BaCeN2 (P63/mmc), neutral nitrogen self-interstitial, 32-atom cell, from the pure elements by DFT (r2SCAN) (remark: doubtful: it includes the strain energy of another functional's geometry) => E_f 0.9 eV
K2Zn3O4 (C2/c), neutral zinc vacancy (site 1 of 2), 36-atom cell, from the pure elements by DFT (r2SCAN) => E_f 4.7 eV
Ru3CoAgAl5 (Cm), neutral aluminum vacancy (next to 2 Ag, 4 Al, 1 Co and 3 Ru), 30-atom cell, from the pure elements by hybrid DFT (HSE06) (remark: doubtful: it includes the strain energy of another functional's geometry) => E_f 2.3 eV
ordered In2.5Ga0.5S4 (I-4), neutral sulfur vacancy (next to 1 Ga and 3 In), 28-atom cell, from the pure elements by DFT (r2SCAN) => E_f 1.6 eV